Formula & Space group & System & Theory & Result \\
\hline
Ru2TbB2 & I4/mmm & with the lattice vectors of TbFe2B2 & DFT (PBEsol) & lowest zone-centre optic mode frequency (negative when imaginary) 144.7 cm-1 \\
La2BaO2 & I4/mmm & with the lattice vectors of BaY2O2 & HISS & lowest zone-centre optic mode frequency (negative when imaginary) -29.11 cm-1 \\
D022 MoNi3 & I4/mmm & - & hybrid DFT (HSE06) & lowest zone-centre optic mode frequency (negative when imaginary) 192.3 cm-1 \\
Ag2KAsCl6 & R-3 & - & DFT (r2SCAN) & lowest zone-centre optic mode frequency (negative when imaginary) 31.47 cm-1; mean electronic dielectric constant ε_∞ 3.285; directionally averaged long-wavelength refractive index 1.812; optical anisotropy Δn (n_e − n_o) -0.292 \\
Ge4O2SBr2 & C2/m & - & DFT (PBEsol) & lowest zone-centre optic mode frequency (negative when imaginary) -62.85 cm-1 \\
Zn4Hg2S3Se3 & P3m1 & uniaxial strain ∥ [0001]: +2% & DFT (PBEsol) & lowest zone-centre optic mode frequency (negative when imaginary) 22.71 cm-1 \\
YCoF6 & R-3 & on the lattice of InCoF6 & MACE-MPA-0 (machine-learned potential) & lowest zone-centre optic mode frequency (negative when imaginary) 98.57 cm-1 \\
NbFeCoSi & F-43m & - & BEEF-vdW & lowest zone-centre optic mode frequency (negative when imaginary) 208.7 cm-1 \\